Computed values

formula; space group; case; method; result
Cd3Fe3VO8 (cadmium iron vanadium oxide); No. 12; -; PBE+U; magnetization M 0.20 μB per atom
Sc2LuAlO6 (scandium lutetium aluminum oxide); No. 187; -; r²SCAN; average volume per atom 11.9 Å^3/atom
Zn2HgSeTe2; No. 44; -; HSE06@PBE; computed VBM–CBM gap 1.07 eV
MgMnF4 (magnesium manganese fluoride); No. 65; uniaxial strain ∥ [010]: +3%, transverse dimensions constant; LDA (VWN); magnetization M 0.83 μB per atom